AbC AcB-stacked SnSSe on SnSe2, with SnSSe ordered Se-Sn-S from the bottom, sites lettered from the bottom, anions in capitals, strained to a common lattice / optB86b-vdW (remark: not checked against measurements) / valence band edge referenced to the upper vacuum level -6.302 eV / CBM energy referenced to the top-surface vacuum level -5.689 eV
GaSe monolayer on a polar CuBiP2Se6 monolayer, √3×√3 on 1×1 cells, rotated by 30°, the polar layer strained to fit, the polar layer's dipole towards GaSe, which lies on its side with the Cu / HSE06 on r²SCAN+rVV10 geometries (remark: not checked against measurements) / valence band maximum relative to the vacuum above (at 0.50 of the way from Γ to M in the supercell's folded zone) -5.970 eV / proportion of the valence-band-edge state localised in layer 1 from the bottom 86 % / proportion of the valence-band-edge state localised in layer 2 from the bottom 14 % / EC(supercell Γ) − E_vac(top) -3.776 eV / wavefunction weight on layer 1 from the bottom at the conduction band edge Ec 84 % / wavefunction weight on layer 2 from the bottom at the conduction band edge Ec 16 %
AbC AcB-stacked PtSSe on HfS2, with PtSSe ordered S-Pt-Se from the bottom, sites lettered from the bottom, anions in capitals, strained to a common lattice / rev-vdW-DF2 (remark: not checked against measurements) / valence band edge referenced to the upper vacuum level -5.583 eV / CBM energy referenced to the top-surface vacuum level -4.715 eV
bilayer of SnSSe (Se-Sn-S from the bottom) on SnSSe (S-Sn-Se from the bottom) in AbC BcA stacking, sites lettered from the bottom, anions in capitals / r²SCAN+rVV10 (remark: not checked against measurements) / VBM with respect to the top-side vacuum level (at 0.08 of the way from Γ to M) -6.633 eV / proportion of the valence-band-edge state localised in layer 1 from the bottom 50 % / proportion of the valence-band-edge state localised in layer 2 from the bottom 50 % / CBM at M vs. vacuum (top surface) -5.588 eV / wavefunction weight on layer 1 from the bottom at the conduction band edge Ec 50 % / wavefunction weight on layer 2 from the bottom at the conduction band edge Ec 50 %
parallel (P) GaSe-type AlSe on HfSe2, stacked AbC AbbA from bottom to top, sites lettered from the bottom, anions in capitals, strained to a common lattice / optB86b-vdW (remark: not checked against measurements) / valence band edge referenced to the upper vacuum level -5.567 eV / CBM energy referenced to the top-surface vacuum level -5.044 eV
antiparallel-stacked GeI2 bilayer in the AbC AcB configuration, sites lettered from the bottom, anions in capitals / r²SCAN+rVV10 (remark: not checked against measurements) / vacuum-aligned VBM (upper-side vacuum as zero, at 0.24 of the Γ-to-K path) -5.966 eV / proportion of the valence-band-edge state localised in layer 1 from the bottom 51 % / proportion of the valence-band-edge state localised in layer 2 from the bottom 49 % / conduction band minimum at Γ relative to the top vacuum level -3.642 eV / wavefunction weight on layer 1 from the bottom at the conduction band edge Ec 49 % / wavefunction weight on layer 2 from the bottom at the conduction band edge Ec 51 %
parallel (P) GaSe-type AlS on PtS2, stacked AbC AbbA from bottom to top, sites lettered from the bottom, anions in capitals, strained to a common lattice / HSE06 on r²SCAN+rVV10 geometries (remark: not checked against measurements) / vacuum-aligned VBM (upper-side vacuum as zero, at 0.27 of the Γ-to-K path) -6.495 eV / proportion of the valence-band-edge state localised in layer 1 from the bottom 51 % / proportion of the valence-band-edge state localised in layer 2 from the bottom 49 % / E_CBM − E_vac(top) at 0.46 of the way from Γ to M -4.201 eV / wavefunction weight on layer 1 from the bottom at the conduction band edge Ec 98 % / wavefunction weight on layer 2 from the bottom at the conduction band edge Ec 2 %
an SnS-type monolayer of PbGeSSe (Ge and S above, Pb and Se below), relaxed from a polar start / HSE06 on r²SCAN+rVV10 geometries (remark: not checked against measurements; another form is lower than the polar one) / valence band top relative to E_vac above the layer, at k = 0.80 kX on Γ–X -5.695 eV / CBM at Y vs. vacuum (top surface) -4.097 eV
AbbA CbA stacking of PtSSe (Se-Pt-S, bottom to top) on GaS, sites lettered from the bottom, anions in capitals, strained to a common lattice / DFT (LDA) (remark: not checked against measurements) / valence band edge referenced to the upper vacuum level -6.463 eV / CBM energy referenced to the top-surface vacuum level -4.945 eV
1L GaInSe3 (α-In2Se3 prototype, bottom→top Se-Ga-Se-In-Se), relaxed from a polar start, fourfold metal below and sixfold above / DFT (PBEsol) (remark: not checked against measurements) / valence band edge referenced to the upper vacuum level -6.151 eV / CBM energy referenced to the top-surface vacuum level -5.724 eV
a bilayer of GaSe-type GaInTe2 (Te-Ga-In-Te from the bottom) on GaSe-type GaInTe2 (Te-In-Ga-Te from the bottom) in AbbA BccB stacking, sites lettered from the bottom, anions in capitals / HSE06 on r²SCAN+rVV10 geometries (remark: not checked against measurements) / vacuum-aligned VBM (upper-side vacuum as zero, at 0.12 of the Γ-to-K path) -5.465 eV / proportion of the valence-band-edge state localised in layer 1 from the bottom 48 % / proportion of the valence-band-edge state localised in layer 2 from the bottom 52 % / CBM at M vs. vacuum (top surface) -3.940 eV / wavefunction weight on layer 1 from the bottom at the conduction band edge Ec 68 % / wavefunction weight on layer 2 from the bottom at the conduction band edge Ec 32 %
bilayer of GaSe-type GaInS2 (S-Ga-In-S from the bottom) on GaSe in AbbA BaaB stacking, sites lettered from the bottom, anions in capitals, strained to a common lattice / optB86b-vdW (remark: not checked against measurements) / valence band edge referenced to the upper vacuum level -6.189 eV / CBM energy referenced to the top-surface vacuum level -4.857 eV
bilayer of H-MoSeTe (Se-Mo-Te from the bottom) in AbA CaC stacking, sites lettered from the bottom, anions in capitals / rev-vdW-DF2 with spin-orbit coupling (remark: not checked against measurements) / valence-band maximum (VBM) at K vs. vacuum above the slab -4.264 eV / proportion of the valence-band-edge state localised in layer 1 from the bottom 98 % / proportion of the valence-band-edge state localised in layer 2 from the bottom 2 % / EC − E_vac,top at 0.58 of the Γ→K path -3.647 eV / wavefunction weight on layer 1 from the bottom at the conduction band edge Ec 9 % / wavefunction weight on layer 2 from the bottom at the conduction band edge Ec 91 %
bilayer GaS (parallel, AbbA BccB stacking), under a vertical pressure of 2 GPa, sites lettered from the bottom, anions in capitals / rev-vdW-DF2 with spin-orbit coupling (remark: not checked against measurements) / vacuum-aligned VBM (upper-side vacuum as zero, at 0.17 of the Γ-to-K path) -6.010 eV / proportion of the valence-band-edge state localised in layer 1 from the bottom 49 % / proportion of the valence-band-edge state localised in layer 2 from the bottom 51 % / CBM at M vs. vacuum (top surface) -4.103 eV / wavefunction weight on layer 1 from the bottom at the conduction band edge Ec 53 % / wavefunction weight on layer 2 from the bottom at the conduction band edge Ec 47 %
bilayer of GaSe-type GaInS2 (S-In-Ga-S from the bottom) on PtSe2 in AbC AccA stacking, sites lettered from the bottom, anions in capitals, strained to a common lattice / rev-vdW-DF2 (remark: not checked against measurements) / valence band edge referenced to the upper vacuum level -5.393 eV / CBM energy referenced to the top-surface vacuum level -4.374 eV
bilayer of WSiGeN4 (N-Si-N-W-N-Ge-N from the bottom) in AbBcBbA BcCaCcB stacking, sites lettered from the bottom, anions in capitals / rev-vdW-DF2 (remark: not checked against measurements) / valence band edge referenced to the upper vacuum level -5.714 eV / CBM energy referenced to the top-surface vacuum level -4.448 eV
monolayer of NbOI2-type NbOClI (Cl and I on alternate bridges, with the metals paired across Cl), relaxed from a polar start / PBEsol with spin-orbit coupling (remark: not checked against measurements) / valence band maximum relative to the vacuum above (at X) -5.716 eV / CBM at Y vs. vacuum (top surface) -5.016 eV
AbC AcB-stacked ZrSSe on HfSe2, with ZrSSe ordered S-Zr-Se from the bottom, sites lettered from the bottom, anions in capitals, strained to a common lattice / rev-vdW-DF2 (remark: not checked against measurements) / valence band edge referenced to the upper vacuum level -5.656 eV / CBM energy referenced to the top-surface vacuum level -5.379 eV
1L AlGaSe3 (α-In2Se3 prototype, bottom→top Se-Al-Se-Ga-Se), relaxed from a polar start, fourfold metal below and sixfold above / DFT (PBEsol) (remark: not checked against measurements; another form is lower than the polar one) / valence band edge referenced to the upper vacuum level -6.027 eV / CBM energy referenced to the top-surface vacuum level -4.982 eV
a bilayer of GaSe-type Ga2SeTe (Se-Ga-Ga-Te from the bottom) on GaSe-type Ga2SeTe (Te-Ga-Ga-Se from the bottom) in AbbA BccB stacking, sites lettered from the bottom, anions in capitals / HSE06 on r²SCAN+rVV10 geometries (remark: not checked against measurements) / vacuum-aligned VBM (upper-side vacuum as zero, at 0.07 of the Γ-to-K path) -5.448 eV / proportion of the valence-band-edge state localised in layer 1 from the bottom 50 % / proportion of the valence-band-edge state localised in layer 2 from the bottom 50 % / conduction band minimum at Γ relative to the top vacuum level -3.615 eV / wavefunction weight on layer 1 from the bottom at the conduction band edge Ec 48 % / wavefunction weight on layer 2 from the bottom at the conduction band edge Ec 52 %
a parallel bilayer of MoSi2N4 in AbBcBbA BcCaCcB stacking, at +2% biaxial strain, sites lettered from the bottom, anions in capitals / DFT (LDA) (remark: not checked against measurements) / valence band edge referenced to the upper vacuum level -5.182 eV / CBM energy referenced to the top-surface vacuum level -4.070 eV
CuInP2S6-type monolayer of CuInP2Se6, at -2% biaxial strain, relaxed from a polar start, dipole pointing up / r²SCAN+rVV10 (remark: not checked against measurements) / valence-band maximum (VBM) at Γ vs. vacuum above the slab -5.422 eV / conduction band minimum at Γ relative to the top vacuum level -3.903 eV
2-QL In2S3 film (α-In2Se3 prototype) with AbBcA–BaCcB stacking and an octahedral–octahedral interface, under a vertical pressure of 1 GPa, sites lettered from the bottom, anions in capitals / DFT (LDA) (remark: not checked against measurements; a layer's own planes slip at some shifts, so it may keep its form only by symmetry) / valence band edge referenced to the upper vacuum level -5.360 eV / CBM energy referenced to the top-surface vacuum level -4.595 eV
a bilayer of HfSSe (Se-Hf-S from the bottom) on GaSe in AbbA BaC stacking, sites lettered from the bottom, anions in capitals, strained to a common lattice / optB86b-vdW (remark: not checked against measurements) / valence band edge referenced to the upper vacuum level -5.871 eV / CBM energy referenced to the top-surface vacuum level -5.099 eV